Computed values

When the prereaction complex for the insertion NbBr5(g) + SiH2(g) → Nb(SiH2Br)Br4(g) (singlet spin state) is calculated with ωB97M-V//ωB97X-D3(BJ) (remark: not checked against measurements), the enthalpy minus the summed enthalpies of the isolated reactants, all at 298 K is -120.3 kJ mol⁻¹.
We ran r2SCAN+rVV10 on layered hexagonal AlN doped with 16.7 cat% B, held flat (on a wurtzite-phase (0001) template at +3% epitaxial strain, single quasirandom Al40B8N48 supercell) and found that its mean net Bader charge of Al is 2.52 e, its mean net Bader charge of B is 2.26 e and its mean net Bader charge of N is -2.47 e.
We ran HSE06 on r2SCAN geometries on a Zn atom (bonded to 3 O; 2.33 Å from the defect) at interstitial H (charge -1; as a hydroxyl; nearest metals Zn at 2.3 Å, Zn at 2.6 Å, In at 2.9 Å, In at 3.0 Å and In at 3.3 Å) in low-density a-InGaZnO4 (ρ = 5.24 g/cm³) (remark: such values missed their lab check; a learned potential made the glass; metals trap two of the electrons, and in HSE06 such forms are almost never as stable as charge +1) and found that its ⁶⁷Zn quadrupole coupling constant (C_Q) is 54.3 MHz.
We ran r2SCAN+rVV10//rev-vdW-DF2 on the reaction Al(CH3)ClF* → Al(CH3)Cl* + F* on Al/Ir-terminated IrAl(110) (remark: the same calculation in rev-vdW-DF2 missed its lab check) and found that its forward activation barrier from the adsorbed reactant is 1.09 eV and its Ea,app (from the gas-phase reactant) is -1.26 eV.
We ran scalar-relativistic CCSD(T) on a two-atom system of uncharged Ag and I in free space (lowest-lying state found, central collision (b = 0), energy in the centre-of-mass frame) (remark: not checked against measurements) and found that its minimum internuclear distance at a collision energy of 1 eV is 1.973 Å, its minimum internuclear distance at a collision energy of 3 eV is 1.887 Å, its minimum internuclear distance at a collision energy of 10 eV is 1.712 Å, its minimum internuclear distance at a collision energy of 30 eV is 1.493 Å and its minimum internuclear distance at a collision energy of 100 eV is 1.228 Å.
When CH3CH(CH3)NCHCH3 surface species on a CoSi2(111) slab with silicon termination is calculated with detailed balance with unit sticking on r2SCAN+rVV10//rev-vdW-DF2 (remark: the same calculation in rev-vdW-DF2 missed its lab check on binding energies), the log₁₀ of the desorption rate coefficient in s⁻¹ at 200 °C is 4.1, the log₁₀ of the desorption rate coefficient in s⁻¹ at 300 °C is 6.7 and the log₁₀ of the desorption rate coefficient in s⁻¹ at 400 °C is 8.5.
When the third intermediate in the aqueous cleavage of the Si-N bond of Si(NH2)3-NHCH3 (a cluster model of SiCN) by H3PO4 (3 further explicit waters, etchant at 1 mol/L, associative path; at this point: adduct) is calculated with B3LYP-D4/C-PCM, the interatomic distance r(Si-N) for the bond to the departing group is 1.969 Å.
We ran optB88-vdW//r2SCAN+rVV10 on bis(ethylbenzene)molybdenum adsorbed on a full inhibitor layer of ethanol (bound by EtOH + OH* → C2H5O* + H2O; 5.4 per nm²), less one molecule per cell, on non-crystalline Al2O3 with 7.2 surface OH groups per square nanometer (1.11 nm² of surface per supercell) (remark: not checked against measurements; crowded by its periodic images; one patch of a glass that a learned potential made; the slab has a lower form) and found that its E_ads of the molecule (negative = bound) is -1.28 eV.
When a free-standing (001) film of 6 cation layers cut from polar orthorhombic (Pca21) Hf0.5Zr0.5O2 (polar axis c, Hf and Zr in alternate planes, with 2 × (O replaced by NH) on each face per 26 Å² cell, faces named by its polarization as cut) is calculated with r2SCAN+rVV10 (remark: not checked against measurements; the film left that phase as it relaxed, and what it became depends on the search; sensitive to the arrangement of H), the vacuum level (VL) offset of the +P face with respect to the −P face is 0.00 eV.
When the gas-phase ion-pair formation e⁻ + nPrNH2 → nPr⁺ (rearranged) + NH2⁻ + e⁻ (parent molecule: propylamine) is calculated with PBE0-D3(BJ)//ωB97X-D3(BJ) (remark: not checked against measurements), the thermodynamic threshold energy at 0 K is 10.16 eV.
When a surface Ir atom (bonded to O and 9 Ir, and to I of the adsorbate; 1.2 Å below the adsorbate-free surface's top heavy atom; one of 2 alike) beside reacted SiH2I2 (split into HISi (on Ir and O), OH (with O from the slab, with no bond to the surface) and I (on Ir)) on (111) surface of iridium with 25% of its fcc hollows occupied by oxygen in a 2×2 superstructure (surface concentration Γ = 0.98 nm⁻²) is calculated with RPBE ΔSCF on r2SCAN+rVV10 geometries (remark: its lab check passed, but had no case like this; other products may be lower), the Ir 4f7/2 binding energy (referenced to the Fermi level, calibrated to one measured line) is 60.66 eV and the Ir 4f7/2 relative binding energy (substrate line set to zero) is -0.15 eV.
We ran HSE06 ΔSCF on r2SCAN+rVV10 geometries on a surface Si atom (bonded to O, Si and Ge, and to O of the adsorbate; 1.4 Å below the adsorbate-free surface's top heavy atom) beside reacted acetylacetone (enol) (inserted into a surface Ge-Si bond) on Si0.5Ge0.5(100), with OH on each dimer's Si and H on its Ge, on alternate sides of the row (coverage 0.82 per nm²) (remark: one random arrangement of the alloy; other products may be lower) and found that its Si 2p3/2 BE (vs. E_vac of the adsorbate-free surface, one-point calibration to experiment) is 105.45 eV and its Si 2p3/2 relative binding energy (substrate line set to zero) is 1.71 eV.